First-principles data

Compound, Case, Theory, Remark, C_Q(¹⁷O) [MHz]
non-crystalline InGaZnO4 formed by cooling at 270 kelvin per picosecond, "O atom (bonded to 1 In, 1 Ga and 2 Zn; 3.62 Å from the defect) at interstitial H (charge +1; as a hydroxyl; nearest metals Zn at 2.4 Å, Zn at 2.5 Å, Ga at 2.6 Å, In at 2.8 Å and Zn at 2.8 Å)", LAK on r2SCAN geometries, such values missed their lab check; a learned potential made the glass; includes a lasting rearrangement of the glass, -1.41